{"formula": "HfTiTa2Si4", "sg": "Pmmm", "case": "on the lattice of HfTiV2Si4", "xc": "r2SCAN+SOC", "theoretical band gap [eV]": 0.00}
{"formula": "Al8P5As3", "sg": "Pm", "xc": "HSE", "theoretical band gap [eV]": 2.02}